According to r2SCAN+U+rVV10, orthorhombic ordered K<sub>0.5</sub>Li<sub>0.5</sub>MnO<sub>2</sub> (space group No. 31) has an average volume per atom of 11.1 A^3/atom.
At the PBE level, orthorhombic AuPtMn (space group No. 44) shows a ΔH<sub>f</sub> of -0.21 eV per atom.
At the PBE level, tetragonal BiHf<sub>2</sub> (space group No. 139) shows a ΔH<sub>f</sub> of -0.08 eV per atom.
According to PBE0, trigonal beryllium carbonate (BeCO<sub>3</sub>) (space group No. 152) has an average volume per atom of 8.7 A^3/atom.